First-principles data

1. rhombohedral Mo3Si5C8 (R3m): MACE-MPA-0 (machine-learned potential) formation energy 0.0 eV/atom
2. tetragonal Zr2AsN (P4/mmm): PET-OMat-S (machine-learned potential) lowest optical phonon frequency at Γ (imaginary shown as negative) -126.4 1/cm
3. tetragonal Sc5SiS4 (I4/m): DFT (PBEsol) density of states within about 0.2 eV of the Fermi energy 0.413 states/eV per atom, G_Hill 62.49 GPa, E_Hill 155.6 GPa, elastic stiffness constant C11 219.1 GPa, elastic stiffness constant C12 53.38 GPa, elastic stiffness constant C13 31.20 GPa
4. Ti2Ni2Ga (P4/mbm), (100) surface, 10.0 Å film: r²SCAN+rVV10 calculated band gap 0.0 eV
5. La3FeAu (C2/m), (010) surface, 5.7 Å film: HSE06 hybrid DFT total magnetic moment per atom 0.1 μ_B/atom
6. La2Ni2Au (Cmmm), (110) surface, 11.3 Å film: r2SCAN meta-GGA mean nearest-neighbor separation 2.608 angstrom, extent of the slab's atomic coordinates along the surface normal 10.04 angstrom, separation of the closest pair of atoms 2.392 angstrom
7. tetragonal GaAl4N5 (I4/m): r²SCAN+D4 electron effective mass 0.47 m_0
8. tetragonal BaMnPF (P4/nmm), (100)-oriented surface, 7.9 Å thin film: HSE06 hybrid DFT calculated band gap 0.0 eV